Simulation summary

compound  system  method  remark  IR band intensity per simulation cell (electric field along the surface normal) [km/mol]
(2×1)-reconstructed Si(100) surface with each dimer capped by one NH2 and one H and all NH2 on the same side of the row  band of the bend of SiH bonded to three Si (mixed with the Si-N stretch of NH2 bonded to Si; 7 modes per cell) at the reacting site after the step N-H* + HfCl4 → N-HfCl3* + HCl, 1.2 nm² surface cell  r2SCAN+rVV10  not checked against measurements; this method's intensities are noisy on Si and Ge, and weak ones by twofold or more; the product may have lower forms; less sure, as it couples to atoms that were held  4.0